Computed values

Task: estimate the r2SCAN ΔSCF result for an In atom (neighbours O at 2.00, 2.01, 2.03 and 2.09 Å; nearest metal Zn at 3.04 Å; 1.96 Å from the defect) at an O vacancy (charge +2; the missing O was bonded to 2 In and 1 Zn; nearest metals In at 2.0 Å, In at 2.1 Å, Zn at 2.8 Å, Zn at 3.5 Å and Ga at 3.6 Å) in non-crystalline InGaZnO₄ (remark: not checked against measurements; a learned potential made the glass; includes a lasting rearrangement of the glass; without the cell's charged background, about 0.2 eV higher per unit of positive charge).
Answer: ΔBE(In 3d) relative to the In mean in the defect-free film 0.45 eV

Task: estimate the transition-state theory on r2SCAN+rVV10 result for the reaction [C2H5O]* + Ru(EtCp)2 → EtCp* + [C2H5O]Ru(EtCp) (Ru(EtCp)2 = bis(ethylcyclopentadienyl)ruthenium) at a full inhibitor layer of ethanol (bound by EtOH → C2H5O* + ½ H2; 5.9 per nm²) on clean molybdenum (110) surface (1.54 nm² slab cell, gas phase at 10 Pa) (remark: not checked against measurements; a structure isn't fully relaxed; an inhibitor lifts off the surface, over an unknown barrier; from a constrained structure, not a true saddle; with estimated vibrations).
Answer: log10(A / s⁻¹) for the reaction from the adsorbed state at 250 °C 12.9 and log10 of the surface reaction rate constant relative to the adsorbed state, k in s⁻¹, T = 250 °C -37.7